Simulation summary

Task: estimate the DFT-HSE06 result for KLi2Bi in Pmmn.
Answer: calculated band gap E_g 0.77 eV

Q: What does r2SCAN+rVV10 give for RbMo3S3 in P6_3/m?
A: The cell volume per atom is 21.8 Å³ per atom.

Q: What does r2SCAN+U+rVV10 give for MoHCl2 in Cmcm?
A: The ρ_calc is 3.33 g/cm^3.

Q: What does DFT-r2SCAN give for Li2Ni4TiO8 in P-1?
A: The cell volume per atom is 9.3 Å³ per atom.

Q: What does DFT-r2SCAN give for Sr2ScVO6 in I4/m?
A: The cell volume per atom is 12.2 Å³ per atom.

Q: What does r2SCAN+rVV10 with independent particles and HSE06's gap give for MnPO3F in P6_3mc (gap: HSE06, wavelength: 589, thickness: 500)?
A: The difference in optical absorption threshold between polarizations is 0.29 eV, the abs. coeff. (589 nm) is 0.00 per μm, the electronic contribution to the relative permittivity at the independent-particle level is 2.61 and the Abbe coefficient is 67.0.

Task: estimate the r2SCAN+rVV10 result for OsOBr in P2/c.
Answer: cell volume per atom 17.9 Å³ per atom

Q: What does DFT-r2SCAN give for ScNiSi in P6_3mc?
A: The formation energy is -0.83 eV atom⁻¹.